crystal	theory	result
niobium replacing one ruthenium atom in the topmost atomic plane of the aluminum/ruthenium-terminated (110) surface of RuAl	rev-vdW-DF2	z(Nb) − z(top atoms of clean surface) -0.18 angstrom; off-site relaxation distance of niobium 0.16 angstrom; shortest d(Nb–Ru) 2.58 angstrom; shortest d(Nb–Al) 2.68 angstrom; Bader charge on Nb 0.61 e; maximum host-atom displacement 0.28 angstrom
substitutional Nb atom in the top layer of Ru(10-11)	rev-vdW-DF2	z(Nb) − z(top atoms of clean surface) 0.17 angstrom; off-site relaxation distance of niobium 0.20 angstrom; shortest d(Nb–Ru) 2.62 angstrom; Bader charge on Nb 1.02 e; maximum host-atom displacement 0.03 angstrom